First-principles data

Formula; Space group; Method; Result
Ir2Rh3Pt2; C2/m; HSE06; electronic density of states near the Fermi level (within about 0.2 eV) 0.897 states/eV per atom
As2S7; P-1; PET-OMAD-S+D3(BJ) (machine-learned potential); formation energy -0.04 eV/atom